DFT-r2SCAN gives HoOs₂ [P6₃/mmc] (remark: 4f levels left out) a theoretical band gap of 0.0 eV.

DFT-r2SCAN predicts that potassium yttrium pyrophosphate [P2₁/m] has a magnetic moment of 0.0 μB/atom.

r2SCAN0 predicts that BaSrO2 [R-3m] has a volume of 19 Å³/atom.

DFT-r2SCAN predicts that Lu₇Ru₂S₂ [Imm2] has a density of 10.26 g/cm³, an energy above competing phases of 26 meV/atom, a cohesive energy of 5.42 eV/atom and a states at Fermi level of 0.51 per eV per atom.

r2SCAN+U predicts that the (211) surface plane of brunogeierite (iron orthogermanate) (on: cation) has an adsorption energy of CO on a metal or metalloid ion of -1.03 eV.

r2SCAN+U predicts that Ba₂La₄CuPtO₁₀ [Cmmm] has a volume of 16 Å³/atom.

RPBE against the same mixture relaxed again gives YNi₂Ge₃ [I4/mmm] (compare: mixture) an energy in RPBE above the mixture of its competing phases of 8 meV per atom.

derived from a search for surface states (r2SCAN) gives Ba₄MgSi₂N₆ [Fddd] a share of the crystal's semilocal gap that the face keeps of 56 %.

DFT-HSE06 gives Cu2ZnSiTe2Se2 [C2] a theoretical least direct gap of 1.40 eV.

DFT-r2SCAN gives Ti₅VRh₆ [P4/mmm] a shear modulus of 61 GPa and a Young's modulus of 165 GPa.

DFT-HSE06 predicts that defect chalcopyrite ZnGa2Se4 [I-4] has a theoretical band gap of 2.6 eV. Experimentally, it has a band gap of 2.2 eV (defect chalcopyrite, 298 K, approximate).

DFT-r2SCAN gives Nᵢ in Fe₄Al₃ [I4/mmm] a binding energy of one added N atom of -0.11 eV, a volume that one added N atom takes up of 7.9 Å³ and a change of the cell's net moment with one N atom added of 0.42 μB.